First-principles data

compound & symmetry & system & functional & remark & result \\
\hline
Ag$_{3}$Co$_{4}$ & I4/mmm, #139 & - & SevenNet-l3i5 (machine-learned potential) & - & formation energy per atom 0.2 eV/atom \\
CdSrS$_{2}$O$_{8}$ & R-3, #148 & - & PBEsol & - & incompressibility 62 GPa \\
Au$_{2}$Ni$_{7}$ & P-62m, #189 & - & EAM (force field) & - & isotropic shear modulus μ (Hill approximation) 22.42 GPa; modulus of elasticity (Hill average) 63.73 GPa; elastic tensor component C$_{11}$ 192.6 GPa; elastic tensor component C$_{12}$ 126.0 GPa; elastic tensor component C$_{13}$ 84.59 GPa; elastic tensor component C$_{33}$ 236.0 GPa \\
PtTi$_{3}$O & Pm-3m, #221 & - & HSE06 & doubtful: it includes the strain energy of another functional's geometry & formation energy per atom -1.6 eV/atom \\
CoRh$_{4}$Si$_{2}$ & R-3m, #166 & parallel magnetic moments & optB86b-vdW & - & maximum spin magnetic moment on a single atom 1.608 μB \\
Si$_{5}$C$_{3}$ & P-4m2, #115 & - & r2SCAN & - & lattice parameter a 3.290 Å; cell length c 9.866 Å; density 2.744 g cm⁻³; ⟨d$_{NN}$⟩ 2.015 Å; distance from silicon to the closest atom in its first coordination shell 1.913 Å; maximum distance from Si to its first-shell neighbors 2.278 Å \\
BaSr$_{2}$AsPO$_{8}$ & R3m, #160 & - & MACE-MPA-0 (machine-learned potential) & - & isotropic shear modulus μ (Hill approximation) 35.11 GPa; modulus of elasticity (Hill average) 92.10 GPa; elastic tensor component C$_{11}$ 125.4 GPa; elastic tensor component C$_{12}$ 55.97 GPa; elastic tensor component C$_{13}$ 53.25 GPa; elastic tensor component C$_{33}$ 161.6 GPa \\
BiInS$_{2}$ & R-3m, #166 & - & LDA & - & near-Fermi-level density of states (DOS, window half-width ≈ 0.2 eV) 0.144 states/eV per atom \\
PtTiO$_{4}$ & Imm2, #44 & - & SevenNet-l3i5 (machine-learned potential) & - & incompressibility 215 GPa \\
MgZn3Se2Te2 & Pmm2 & - & HSE06 & - & calculated E$_{g}$ 2.2 eV \\
Mn4GaC2As & P-6m2 & - & SCAN & - & formation energy per atom -0.1 eV/atom \\
Cs2ReF6 & P-3m1 & - & PBEsol & - & mean atomic volume 19 Å³ per atom \\
Rh$_{2}$CrSe$_{4}$ & C2/m, #12 & magnetic ordering: UUD & PBEsol & - & ⟨d$_{NN}$⟩ 2.469 Å \\
Zr$_{3}$B$_{4}$ & Immm, #71 & - & SOGGA11 & - & formation energy per atom -0.8 eV/atom \\
Ni$_{7}$PdPtMn$_{3}$ & Fmmm, #69 & - & r2SCAN & - & mean atomic volume 12 Å³ per atom \\
C$_{3}$H$_{9}$ClSi & P2$_{1}$/m, #11 & shear strain of +5.4% between the [001] and [010] directions & MGGAC & - & average electron effective mass 0.55 m₀ \\
Ag$_{2}$Au$_{5}$Fe & I4/mmm, #139 & - & PBEsol & - & isotropic shear modulus μ (Hill approximation) 32.82 GPa; modulus of elasticity (Hill average) 92.07 GPa; elastic tensor component C$_{11}$ 182.2 GPa; elastic tensor component C$_{12}$ 144.3 GPa; elastic tensor component C$_{13}$ 143.9 GPa; elastic tensor component C$_{33}$ 187.4 GPa \\
ordered Ga$_{0.8}$Al$_{0.2}$Sb & Cm, #8 & -0.75% strain applied along the [0001] axis & r2SCAN & - & lattice parameter a 7.541 Å; unit-cell parameter b 4.354 Å; cell length c 17.76 Å; density 5.262 g cm⁻³; ⟨d$_{NN}$⟩ 2.649 Å; distance from gallium to the closest atom in its first coordination shell 2.643 Å \\
Fe$_{4}$BaO$_{7}$ & P6$_{3}$/m, #176 & uniaxial [1-100] strain of +2.25%, laterally clamped & HSE06 & not the ground state & magnetization M 1.7 μB/atom \\
ordered In$_{0.2}$Al$_{0.8}$P$_{0.2}$Sb$_{0.8}$ & I-4, #82 & external pressure of 1 GPa & SevenNet-l3i5 (machine-learned potential) & - & mean atomic volume 29 Å³ per atom \\
HgCu$_{2}$SiO$_{4}$ & Pmn2$_{1}$, #31 & - & SevenNet-l3i5 (machine-learned potential) & - & formation energy per atom -1.2 eV/atom \\
Hf$_{4}$N$_{3}$ & C2/m, #12 & - & r2SCAN & - & lattice parameter a 10.66 Å; unit-cell parameter b 3.203 Å; cell length c 5.517 Å; density 13.58 g cm⁻³; ⟨d$_{NN}$⟩ 2.220 Å; cell angle beta (conventional cell) 100.9 degrees \\
Nb$_{13}$CuO$_{33}$ & C2/m, #12 & (100) biaxial strain, ε$_{∥}$ = +4.5%, ε$_{⊥}$ = 0 & CAM-B3LYP & doubtful: the k-mesh, or the interpolation on it, may be too coarse & calculated E$_{g}$ 5.9 eV \\
P2-sodium cobalt oxide & P6$_{3}$/mmc, #194 & shear strain of +3% between the [1-100] and [0001] directions & B3PW91 & - & calculated lowest direct band-gap energy E$_{dir}$ 4.132 eV \\